{"formula": "Sc2Y2AlN5", "sg": "R3m", "xc": "DFT-PBEsol", "energy of formation [eV/atom]": -1.7}
{"formula": "Ga3AlP4", "sg": "P3m1", "case": "on the lattice of Ga3AlAs4", "xc": "MACE-MPA-0 (machine-learned potential)", "remark": "without LO-TO splitting", "top optical phonon [cm-1]": 367}